First-principles data

monoclinic cesium sodium bismuth bromide Cs2NaBiBr6 (space group P21/c)
functional: r2SCAN shifted to the HSE06 gap+SOC
direct-transition absorption onset at α = 1 × 10⁴ cm⁻¹: 3.22 eV
calculated absorption onset energy minus bandgap: 0.09 eV
direct-transition absorption onset at α = 10 × 10⁴ cm⁻¹: 3.33 eV
optical absorption coefficient for vertical transitions at a wavelength of 589 nm: 0.00 per μm
ideal solar cell efficiency for a 0.5 μm thick absorber with direct absorption only: 2.8 %

Ba$_{4}$NiRe$_{2}$O$_{12}$ (space group R$\bar{3}$m)
functional: r2SCAN+U shifted to the HSE06 gap
direct-transition absorption onset at α = 1 × 10⁴ cm⁻¹: 3.53 eV
calculated absorption onset energy minus bandgap: 0.14 eV
direct-transition absorption onset at α = 10 × 10⁴ cm⁻¹: 3.65 eV
optical absorption coefficient for vertical transitions at a wavelength of 589 nm: 0.00 per μm
ideal solar cell efficiency for a 0.5 μm thick absorber with direct absorption only: 1.2 %

CuNi2TeO6 (space group P1)
functional: r2SCAN+U shifted to the HSE06 gap
direct-transition absorption onset at α = 1 × 10⁴ cm⁻¹: 2.99 eV
calculated absorption onset energy minus bandgap: 0.05 eV
direct-transition absorption onset at α = 10 × 10⁴ cm⁻¹: 3.21 eV
optical absorption coefficient for vertical transitions at a wavelength of 589 nm: 0.00 per μm
ideal solar cell efficiency for a 0.5 μm thick absorber with direct absorption only: 4.0 %

Li$_{3}$BiO$_{4}$ (space group P4$_{2}$/mnm)
functional: r2SCAN shifted to the HSE06 gap
direct-transition absorption onset at α = 1 × 10⁴ cm⁻¹: 3.01 eV
calculated absorption onset energy minus bandgap: 0.32 eV
direct-transition absorption onset at α = 10 × 10⁴ cm⁻¹: 3.23 eV
optical absorption coefficient for vertical transitions at a wavelength of 589 nm: 0.00 per μm
ideal solar cell efficiency for a 0.5 μm thick absorber with direct absorption only: 3.9 %

bismuth chromite (space group R3c)
functional: r2SCAN+U shifted to the HSE06 gap
direct-transition absorption onset at α = 1 × 10⁴ cm⁻¹: 3.84 eV
calculated absorption onset energy minus bandgap: 0.39 eV
direct-transition absorption onset at α = 10 × 10⁴ cm⁻¹: 4.09 eV
optical absorption coefficient for vertical transitions at a wavelength of 589 nm: 0.00 per μm
ideal solar cell efficiency for a 0.5 μm thick absorber with direct absorption only: 0.2 %

iron oxychloride (space group Pmmn)
functional: r2SCAN+U+rVV10 shifted to the HSE06 gap
direct-transition absorption onset at α = 1 × 10⁴ cm⁻¹: 3.28 eV
calculated absorption onset energy minus bandgap: 0.35 eV
direct-transition absorption onset at α = 10 × 10⁴ cm⁻¹: 3.46 eV
optical absorption coefficient for vertical transitions at a wavelength of 589 nm: 0.00 per μm
ideal solar cell efficiency for a 0.5 μm thick absorber with direct absorption only: 3.1 %

C$_{6}$H$_{16}$N$_{6}$NiS$_{2}$ (space group P$\bar{1}$)
functional: r2SCAN+rVV10 shifted to the HSE06 gap
direct-transition absorption onset at α = 1 × 10⁴ cm⁻¹: 3.62 eV
calculated absorption onset energy minus bandgap: 0.17 eV
direct-transition absorption onset at α = 10 × 10⁴ cm⁻¹: 5.25 eV
optical absorption coefficient for vertical transitions at a wavelength of 589 nm: 0.00 per μm
ideal solar cell efficiency for a 0.5 μm thick absorber with direct absorption only: 0.7 %

copper molybdate-III
functional: r2SCAN shifted to the HSE06 gap
direct-transition absorption onset at α = 1 × 10⁴ cm⁻¹: 3.37 eV
calculated absorption onset energy minus bandgap: 0.00 eV
direct-transition absorption onset at α = 10 × 10⁴ cm⁻¹: 3.48 eV
optical absorption coefficient for vertical transitions at a wavelength of 589 nm: 0.00 per μm
ideal solar cell efficiency for a 0.5 μm thick absorber with direct absorption only: 1.8 %

FeSnSbO$_{6}$ (space group P4$_{2}$nm)
functional: r2SCAN+U shifted to the HSE06 gap
direct-transition absorption onset at α = 1 × 10⁴ cm⁻¹: 3.94 eV
calculated absorption onset energy minus bandgap: 0.34 eV
direct-transition absorption onset at α = 10 × 10⁴ cm⁻¹: 4.17 eV
optical absorption coefficient for vertical transitions at a wavelength of 589 nm: 0.00 per μm
ideal solar cell efficiency for a 0.5 μm thick absorber with direct absorption only: 0.1 %

C6H7ClO3 (space group Pnma)
functional: r2SCAN+rVV10 shifted to the HSE06 gap
direct-transition absorption onset at α = 1 × 10⁴ cm⁻¹: 4.04 eV
calculated absorption onset energy minus bandgap: 0.01 eV
direct-transition absorption onset at α = 10 × 10⁴ cm⁻¹: 4.09 eV
optical absorption coefficient for vertical transitions at a wavelength of 589 nm: 0.00 per μm
ideal solar cell efficiency for a 0.5 μm thick absorber with direct absorption only: 0.0 %

K$_{2}$Li$_{14}$Zr$_{3}$O$_{14}$ (space group Immm)
functional: r2SCAN shifted to the HSE06 gap
direct-transition absorption onset at α = 1 × 10⁴ cm⁻¹: 6.28 eV
calculated absorption onset energy minus bandgap: 0.15 eV
direct-transition absorption onset at α = 10 × 10⁴ cm⁻¹: 6.70 eV
optical absorption coefficient for vertical transitions at a wavelength of 589 nm: 0.00 per μm
ideal solar cell efficiency for a 0.5 μm thick absorber with direct absorption only: 0.0 %

C$_{10}$H$_{10}$O$_{4}$S$_{2}$ (space group P$\bar{1}$)
functional: r2SCAN+rVV10 shifted to the HSE06 gap
direct-transition absorption onset at α = 1 × 10⁴ cm⁻¹: 4.00 eV
calculated absorption onset energy minus bandgap: 0.17 eV
direct-transition absorption onset at α = 10 × 10⁴ cm⁻¹: 4.07 eV
optical absorption coefficient for vertical transitions at a wavelength of 589 nm: 0.00 per μm
ideal solar cell efficiency for a 0.5 μm thick absorber with direct absorption only: 0.0 %

Bi2(SO4)3 (space group R-3)
functional: r2SCAN shifted to the HSE06 gap+SOC
direct-transition absorption onset at α = 1 × 10⁴ cm⁻¹: 4.69 eV
calculated absorption onset energy minus bandgap: 0.00 eV
direct-transition absorption onset at α = 10 × 10⁴ cm⁻¹: 4.75 eV
optical absorption coefficient for vertical transitions at a wavelength of 589 nm: 0.00 per μm
ideal solar cell efficiency for a 0.5 μm thick absorber with direct absorption only: 0.0 %

LiTlHPO3 (space group C2)
functional: r2SCAN shifted to the HSE06 gap+SOC
direct-transition absorption onset at α = 1 × 10⁴ cm⁻¹: 4.88 eV
calculated absorption onset energy minus bandgap: 0.14 eV
direct-transition absorption onset at α = 10 × 10⁴ cm⁻¹: 4.92 eV
optical absorption coefficient for vertical transitions at a wavelength of 589 nm: 0.00 per μm
ideal solar cell efficiency for a 0.5 μm thick absorber with direct absorption only: 0.0 %

Y$_{2}$Au$_{5}$F$_{21}$ (space group P2/c)
functional: r2SCAN shifted to the HSE06 gap
direct-transition absorption onset at α = 1 × 10⁴ cm⁻¹: 4.33 eV
calculated absorption onset energy minus bandgap: 0.18 eV
direct-transition absorption onset at α = 10 × 10⁴ cm⁻¹: 5.77 eV
optical absorption coefficient for vertical transitions at a wavelength of 589 nm: 0.00 per μm
ideal solar cell efficiency for a 0.5 μm thick absorber with direct absorption only: 0.0 %

SrSiS3 (space group P21/c)
functional: r2SCAN+rVV10 shifted to the HSE06 gap
direct-transition absorption onset at α = 1 × 10⁴ cm⁻¹: 4.34 eV
calculated absorption onset energy minus bandgap: 0.18 eV
direct-transition absorption onset at α = 10 × 10⁴ cm⁻¹: 4.74 eV
optical absorption coefficient for vertical transitions at a wavelength of 589 nm: 0.00 per μm
ideal solar cell efficiency for a 0.5 μm thick absorber with direct absorption only: 0.0 %

Ba2PdCl6 (space group P21/c)
functional: r2SCAN+rVV10 shifted to the HSE06 gap
direct-transition absorption onset at α = 1 × 10⁴ cm⁻¹: 3.36 eV
calculated absorption onset energy minus bandgap: 0.07 eV
direct-transition absorption onset at α = 10 × 10⁴ cm⁻¹: 3.40 eV
optical absorption coefficient for vertical transitions at a wavelength of 589 nm: 0.00 per μm
ideal solar cell efficiency for a 0.5 μm thick absorber with direct absorption only: 1.9 %

potassium manganese fluoride (space group I4/mcm)
functional: r2SCAN+U shifted to the HSE06 gap
direct-transition absorption onset at α = 1 × 10⁴ cm⁻¹: 6.31 eV
calculated absorption onset energy minus bandgap: 1.10 eV
direct-transition absorption onset at α = 10 × 10⁴ cm⁻¹: 6.88 eV
optical absorption coefficient for vertical transitions at a wavelength of 589 nm: 0.00 per μm
ideal solar cell efficiency for a 0.5 μm thick absorber with direct absorption only: 0.0 %

HgGaCl$_{4}$ (space group P$\bar{1}$)
functional: r2SCAN+rVV10 shifted to the HSE06 gap
direct-transition absorption onset at α = 1 × 10⁴ cm⁻¹: 4.02 eV
calculated absorption onset energy minus bandgap: 0.15 eV
direct-transition absorption onset at α = 10 × 10⁴ cm⁻¹: 4.04 eV
optical absorption coefficient for vertical transitions at a wavelength of 589 nm: 0.00 per μm
ideal solar cell efficiency for a 0.5 μm thick absorber with direct absorption only: 0.0 %

KClF$_{6}$ (space group R$\bar{3}$)
functional: r2SCAN shifted to the HSE06 gap
direct-transition absorption onset at α = 1 × 10⁴ cm⁻¹: 4.52 eV
calculated absorption onset energy minus bandgap: 0.03 eV
direct-transition absorption onset at α = 10 × 10⁴ cm⁻¹: 4.52 eV
optical absorption coefficient for vertical transitions at a wavelength of 589 nm: 0.00 per μm
ideal solar cell efficiency for a 0.5 μm thick absorber with direct absorption only: 0.0 %

C$_{22}$H$_{46}$N$_{6}$S$_{2}$ (space group P$\bar{1}$)
functional: r2SCAN+rVV10 shifted to the HSE06 gap
direct-transition absorption onset at α = 1 × 10⁴ cm⁻¹: 5.23 eV
calculated absorption onset energy minus bandgap: 0.04 eV
direct-transition absorption onset at α = 10 × 10⁴ cm⁻¹: 5.42 eV
optical absorption coefficient for vertical transitions at a wavelength of 589 nm: 0.00 per μm
ideal solar cell efficiency for a 0.5 μm thick absorber with direct absorption only: 0.0 %

triclinic orthoboric acid
functional: r2SCAN+rVV10 shifted to the HSE06 gap
direct-transition absorption onset at α = 1 × 10⁴ cm⁻¹: 9.16 eV
calculated absorption onset energy minus bandgap: 0.98 eV
direct-transition absorption onset at α = 10 × 10⁴ cm⁻¹: 9.74 eV
optical absorption coefficient for vertical transitions at a wavelength of 589 nm: 0.00 per μm
ideal solar cell efficiency for a 0.5 μm thick absorber with direct absorption only: 0.0 %

BaAg$_{2}$MgF$_{6}$ (space group P2$_{1}$/c)
functional: r2SCAN shifted to the HSE06 gap
direct-transition absorption onset at α = 1 × 10⁴ cm⁻¹: 4.94 eV
calculated absorption onset energy minus bandgap: 0.78 eV
direct-transition absorption onset at α = 10 × 10⁴ cm⁻¹: 7.11 eV
optical absorption coefficient for vertical transitions at a wavelength of 589 nm: 0.00 per μm
ideal solar cell efficiency for a 0.5 μm thick absorber with direct absorption only: 0.0 %

C$_{4}$H$_{5}$N$_{5}$O$_{2}$ (space group P2$_{1}$/c)
functional: r2SCAN+rVV10 shifted to the HSE06 gap
direct-transition absorption onset at α = 1 × 10⁴ cm⁻¹: 5.25 eV
calculated absorption onset energy minus bandgap: 0.04 eV
direct-transition absorption onset at α = 10 × 10⁴ cm⁻¹: 5.31 eV
optical absorption coefficient for vertical transitions at a wavelength of 589 nm: 0.00 per μm
ideal solar cell efficiency for a 0.5 μm thick absorber with direct absorption only: 0.0 %